Simulation summary

compound; symmetry; method; E_form [eV atom⁻¹]
AuSn₃Ti₅; Ima2; r2SCAN meta-GGA; -0.41
S₈V₅; P312; r2SCAN+rVV10; -1.19
Au₇Pd₄; P1̄; r2SCAN meta-GGA; -0.11
GeS₃SeZr; Cmc2₁; r2SCAN+rVV10; -1.00